DFT results

Compound & System & Theory & Remark & Result \\
\hline
α-cristobalite SiO$_{2}$(101) slab with single (Q3) silanols at a coverage of 4.9 nm⁻² & N atom (in a molecule with no bond to the surface; bonded to 3 C; accepting an H bond from O; one of 2 alike) of intact adsorbed tetramethylethylenediamine, adsorbed at an areal density of 0.61/nm² & r2SCAN ΔSCF on r2SCAN+rVV10 geometries & not checked against measurements & core-level N 1s binding-energy shift (relative to N bonded to 3 C in gaseous tmeda) 1.25 eV; initial-state part of the N 1s shift (relative to N bonded to 3 C in gaseous tmeda) 1.95 eV; final-state (screening) part of the N 1s shift (relative to N bonded to 3 C in gaseous tmeda) -0.70 eV \\
monoclinic HfO$_{2}$ & ($\mathrm{Zr_{Hf}}$ + $\mathrm{V_{O}}$) complex, charge +1, spin 1/2, on the O site with 3 Hf at a mean 2.08 Å, about C1 symmetry, nucleus: Zr with 6 O at 2.03 to 2.24 Å, part of the defect and with the most spin & r2SCAN on HSE06 geometries & - & quadrupole coupling eQVzz/h of ⁹¹Zr -56.6 MHz; net spin on the atom (in its Voronoi cell) 0.289 electrons \\